{"formula": "amorphous HfO₂ film surface with an areal OH density of 6.7/nm²", "case": "reaction OH* + OctPO3H2 → C8H18O3P* + H2O (with further changes of bonds; OctPO3H2 = octylphosphonic acid), 2.39 nm² cell", "xc": "rev-vdW-DF2//r2SCAN+rVV10", "remark": "not checked against measurements; one patch of a glass that a learned potential made; the gaseous product is hardly bound there", "reaction energy to the adsorbed products, relative to the separated reactants [eV]": -2.02}
{"formula": "clean (100) surface of TiN", "case": "inhibitor layer of pinacolborane (bound by HBpin → HBpin*), 1.78 nm² cell", "xc": "r2SCAN+rVV10", "remark": "this method missed its lab check on layers' densities and losses; its electronic state is in doubt", "reaction energy per molecule for raising the grafting density from 0 to 0.6 nm⁻² [eV]": -1.75}
{"formula": "amorphous SiO₂ film surface with an areal OH density of 4.1/nm²", "case": "reaction O-H* + RuO4 → O-RuO3(OH)* at a full inhibitor layer of (dimethylamino)dimethyl(octyl)silane (bound by SiMe2(nOct)(NMe2) + H* → SiC10H23* + C2H7N; 2.8 per nm²), less one molecule per cell,, 1.45 nm² cell, gas at 10 Pa", "xc": "transition-state theory on rev-vdW-DF2//r2SCAN+rVV10", "remark": "not checked against measurements; an unconfirmed saddle; one patch of a glass that a learned potential made; the product can fall back, so it assumes a further step that takes 1 s; the reference layer relaxed to a lower form; the slab has a lower form; with estimated vibrations", "log₁₀ of the net reaction rate per surface site (s⁻¹) at 150 °C, side reactions ignored": -23.8, "log₁₀ of the net reaction rate per surface site (s⁻¹) at 250 °C, side reactions ignored": -21.6, "log₁₀ of the net reaction rate per surface site (s⁻¹) at 350 °C, side reactions ignored": -20.1}
{"formula": "clean Ru(10-10)", "case": "reaction MoO2Cl2 → MoOCl2* + O* at a full inhibitor layer of aniline (bound by aniline → C6H6N* + ½ H2; 3.3 per nm²), 0.92 nm² cell", "xc": "r2SCAN+rVV10", "remark": "not checked against measurements; r2SCAN+rVV10's magnetism here may be an artefact; the inhibitors move aside, over an unknown barrier", "reaction energy to the adsorbed products, relative to the separated reactants [eV]": -1.46}